Computed values

DD-r2SCANH with spin-orbit coupling predicts that Sr3MgTa2O9 (P-3m1, #164) has a lowest direct band-to-band transition energy minus band gap in DD-r2SCANH of 0.26 eV.

DD-r2SCANH with spin-orbit coupling predicts that Ba3Te2O9 (P63/mmc, #194) has a lowest direct band-to-band transition energy minus band gap in DD-r2SCANH of 0.00 eV.

DD-r2SCANH with spin-orbit coupling predicts that Hf2ZrN4 (Pnma, #62) has a lowest direct band-to-band transition energy minus band gap in DD-r2SCANH of 0.00 eV.

DD-r2SCANH with spin-orbit coupling predicts that ZrSiO4 (I41/amd) has a lowest direct band-to-band transition energy minus band gap in DD-r2SCANH of 0.30 eV.

DD-r2SCANH with spin-orbit coupling gives GeSi7 (P-43m) a lowest direct band-to-band transition energy minus band gap in DD-r2SCANH of 0.00 eV.

DD-r2SCANH with spin-orbit coupling gives Ca4Se3S (R3m) a lowest direct band-to-band transition energy minus band gap in DD-r2SCANH of 0.00 eV.

DD-r2SCANH with spin-orbit coupling predicts that zinc-blende BePo (F-43m, #216) has a lowest direct band-to-band transition energy minus band gap in DD-r2SCANH of 0.34 eV.

DD-r2SCANH with spin-orbit coupling gives Na3Ag3W2O6F6 (R-3) a lowest direct band-to-band transition energy minus band gap in DD-r2SCANH of 0.25 eV.

DD-r2SCANH with spin-orbit coupling predicts that Pb(BF4)Cl (Pmn21) has a lowest direct band-to-band transition energy minus band gap in DD-r2SCANH of 0.02 eV.

DD-r2SCANH gives Sc2TiO5 (Pnma) a lowest direct band-to-band transition energy minus band gap in DD-r2SCANH of 0.00 eV.

DD-r2SCANH with spin-orbit coupling predicts that BaLu2O4 (Pnma, #62) has a lowest direct band-to-band transition energy minus band gap in DD-r2SCANH of 0.00 eV.

DD-r2SCANH with spin-orbit coupling predicts that spinel ZnGa2O4 (Fd-3m, #227) has a lowest direct band-to-band transition energy minus band gap in DD-r2SCANH of 0.19 eV.

DD-r2SCANH with spin-orbit coupling predicts that YSbO4 (P21/c, #14) has a lowest direct band-to-band transition energy minus band gap in DD-r2SCANH of 0.04 eV.

DD-r2SCANH with spin-orbit coupling predicts that zinc-blende Ge0.5Si0.5 has a lowest direct band-to-band transition energy minus band gap in DD-r2SCANH of 1.44 eV.

DD-r2SCANH with spin-orbit coupling predicts that SrSi6N8 (Imm2) has a lowest direct band-to-band transition energy minus band gap in DD-r2SCANH of 0.42 eV.

DD-r2SCANH with spin-orbit coupling gives VO(AsO4) (Cc, #9) a lowest direct band-to-band transition energy minus band gap in DD-r2SCANH of 0.00 eV.

DD-r2SCANH with spin-orbit coupling gives TlLuTe2 (R-3m, #166) a lowest direct band-to-band transition energy minus band gap in DD-r2SCANH of 0.98 eV.

DD-r2SCANH with spin-orbit coupling predicts that Zn3TeSe2 (Cc, #9) has a lowest direct band-to-band transition energy minus band gap in DD-r2SCANH of 0.00 eV.

DD-r2SCANH with spin-orbit coupling predicts that BiVO4 (Pnna, #52) has a lowest direct band-to-band transition energy minus band gap in DD-r2SCANH of 0.19 eV.

DD-r2SCANH with spin-orbit coupling gives ordered Mg0.25Zn0.75O (Pmn21, #31) a lowest direct band-to-band transition energy minus band gap in DD-r2SCANH of 0.00 eV.

DD-r2SCANH gives CaB2O4 (Pbcn) a lowest direct band-to-band transition energy minus band gap in DD-r2SCANH of 0.11 eV.

DD-r2SCANH gives Al2CS (P-3m1, #164) a lowest direct band-to-band transition energy minus band gap in DD-r2SCANH of 0.68 eV.

DD-r2SCANH with spin-orbit coupling predicts that SrAl2O4 (P21, #4) has a lowest direct band-to-band transition energy minus band gap in DD-r2SCANH of 0.08 eV.

DD-r2SCANH with spin-orbit coupling predicts that ordered MgSnAs0.5P1.5 (C2, #5) has a lowest direct band-to-band transition energy minus band gap in DD-r2SCANH of 0.00 eV.